Ga at the Ge position in ordered PtGe0.5Si0.5 (Pmn2_1, No. 31) (substituted fraction x = 1/8) was studied in PBE (remark: doubtful: it includes the strain energy of another functional's geometry), where its energy of substitution equals -0.70 eV.
Within PBEsol, substitutional Au in hcp Ir (substituted fraction x = 1/36) is found to have an energy of substitution of 1.31 eV.
Sc at the Al position in ordered AgGa0.5Al0.5O2 (P-3m1, No. 164) (substituted fraction x = 1/4) was studied in PBEsol (remark: doubtful: it includes the strain energy of another functional's geometry), where its energy of substitution equals -1.00 eV.
Bi at the Hg position in CdHgZnTe3 (P3m1, No. 156) (ε_biaxial = -2.4%, strain plane (0001) in the ordered-cell basis, doping level 1/4) was studied in PBEsol (remark: doubtful), where its energy of substitution equals 1.34 eV.
Sb at the Sn position in Mn3Sn (P6_3/mmc, No. 194) (substituted fraction x = 1/6) was studied in PBE (remark: doubtful: it includes the strain energy of another functional's geometry), where its energy of substitution equals -0.20 eV.
Si at the Ge position (next to 4 Ge) in ordered Sn0.5Ge0.5 (P3m1, No. 156) (substituted fraction x = 1/12) was studied in PBE, where its energy of substitution equals 0.26 eV.
Mn substituting for V in VCoNiSi3 (R3m) (1 in 4) was studied in PBEsol, where its energy of substitution equals 0.89 eV.
Y at the Hf position (4-fold site) in ordered HfSn0.5Si0.5O4 (I-4m2, No. 119) (substituted fraction x = 1/4) was studied in PBE (remark: doubtful: it includes the strain energy of another functional's geometry), where its energy of substitution equals 2.25 eV.
Within PBE, Bi substituting for Sn (site 2 of 2) in TiSn3Se8 (P-3m1) (1 in 9) (remark: doubtful: it includes the strain energy of another functional's geometry) is found to have an energy of substitution of 0.84 eV.
Within MACE-MPA-0 (machine-learned potential), Ag at the Ni position in CoNiSn4 (P4/mmm, No. 123) (substituted fraction x = 1/4) is found to have an energy of substitution of 0.98 eV.
Zr at the La position in LaNbO4 (I4_1/a, No. 88) (substituted fraction x = 1/4) was studied in PBEsol (remark: doubtful: it includes the strain energy of another functional's geometry), where its energy of substitution equals 1.72 eV.
Sb at the Ta position in TaMoSe4 (P-6m2, No. 187) (substituted fraction x = 1/4) was studied in LAK (remark: doubtful: it includes the strain energy of another functional's geometry), where its energy of substitution equals 4.16 eV.
In at the Sn position in ordered Sn0.25Si0.75O2 (Immm, No. 71) (substituted fraction x = 1/4) was studied in r2SCAN+D3(BJ), where its energy of substitution equals 2.63 eV.
Te substituting for P in In4PN3 (P-43m) (1 in 4) was studied in PET-OMat-S (machine-learned potential), where its energy of substitution equals 0.74 eV.
Pd at the Ag position (next to 10 Ag and 2 Al) in AgAl (P2/m, No. 10) (substituted fraction x = 1/16) was studied in PBEsol (remark: doubtful: it includes the strain energy of another functional's geometry), where its energy of substitution equals -0.69 eV.
Within PET-MAD-S 1.6 (machine-learned potential), Hg substituting for Ga in GaAlPSb (I212121) (1 in 8) is found to have an energy of substitution of 1.00 eV.
Al substituting for Si (3-fold site) in Si2CGe (R3m) (1 in 14) was studied in LDA (remark: doubtful: it includes the strain energy of another functional's geometry), where its energy of substitution equals -1.58 eV.
Pb substituting for Ge in Ni4GeSi3 (R3) (1 in 4) was studied in PBEsol, where its energy of substitution equals 2.22 eV.
Within PBE+D4, O substituting for N (next to 3 Al and 1 Ga) in Ga5AlN3P3 (P3m1) (1 in 9) (remark: doubtful: it includes the strain energy of another functional's geometry) is found to have an energy of substitution of -1.54 eV.
Within LDA, P at the Te position (site 2 of 3) in ordered GaTe0.75Se0.25 (P3m1, No. 156) (substituted fraction x = 1/12) (remark: doubtful: it includes the strain energy of another functional's geometry) is found to have an energy of substitution of 0.64 eV.
Within PBEsol, Sb substituting for Ge in zinc-blende SiGe (F-43m) (1 in 16) is found to have an energy of substitution of 1.05 eV.
Substitutional Ag in face-centered cubic Sc (substituted fraction x = 1/27) was studied in PBE (remark: doubtful: it includes the strain energy of another functional's geometry), where its energy of substitution equals -0.07 eV.
In at the Hg position (site 1 of 4) in ordered HgSe0.75Te0.25 (P3m1, No. 156) (substituted fraction x = 1/16) was studied in WC (remark: doubtful: it includes the strain energy of another functional's geometry), where its energy of substitution equals -0.26 eV.
Within LDA, Cl at the Se position (site 2 of 6) in a sheet of ordered Zr0.75Hf0.25Se2 (substituted fraction x = 1/24) (remark: doubtful: it includes the strain energy of another functional's geometry) is found to have an energy of substitution of -0.45 eV.